GaIn2P2As in P3m1, no. 156, substitutional Te impurity at the P site (Te_P) (next to 3 Ga and 1 In), 12.5% Te doping; DFT (r2SCAN); lattice constant a: 4.185 Å; lattice constant c: 10.18 Å; mean distance from the doped site to its 4 nearest neighbours: 2.802 Å; change in volume per atom: 3.932 %
ordered Si0.5Ge0.5(100) surface in Iba2, no. 45, film thickness: 10.2 Å, termination: H; DFT-LDA (remark: doubtful: it includes the strain energy of another functional's geometry); surface energy relative to the bulk and H2 molecules: 0.149 J/m²